PBEsol on r2SCAN+rVV10 geometries run on unsupported (011) thin film of polar orthorhombic HfO2 (space group Pmn21) with a thickness of 4 metal-atom layers, Miller indices based on a 3.4 × 5.1 × 3.8 Å unit cell, unpassivated, surfaces named according to the polarization before relaxation (remark: not checked against measurements; the film left that phase as it relaxed, and what it became depends on the search) finished: surface excess energy per unit area relative to the parent crystal, averaged over both sides = 0.938 J/m², E_rel (reference: bulk monoclinic P21/c) = 433.1 meV per cation, vacuum level of the positively polarized surface relative to the negatively polarized surface = 0.00 eV
transition-state theory on PBE0-D3(BJ) run on gas-phase reaction SiH3Et → SiH4 + C2H4 (remark: not checked against measurements) finished: common logarithm of the unimolecular rate coefficient in the high-pressure limit (s⁻¹), 200 °C = -23.1, common logarithm of the unimolecular rate coefficient in the high-pressure limit (s⁻¹), 300 °C = -16.8, common logarithm of the unimolecular rate coefficient in the high-pressure limit (s⁻¹), 400 °C = -12.4
r²SCAN run on one additional O atom incorporated in an amorphous TaC matrix, zero-point energy omitted, average of the model structures (remark: not checked against measurements; the glass itself settled at a site, which makes this unsure; a most stable site has a host atom moved to another place, and a lower one may have been missed; a learned potential made the glass) finished: dissolution energy per atom from gaseous triplet O2 at the most stable site = -3.95 eV
r²SCAN run on sapphire (Al2O3), Cl–Cl complex (Cl(O)–Cl(O)), charge +2, atom: O with 3 Al at 1.78 to 1.90 Å, 2.2 Å from the defect finished: net Bader charge on O in the ground state = -1.63 e, O Bader charge variation ΔQ with respect to the perfect lattice = 0.04 e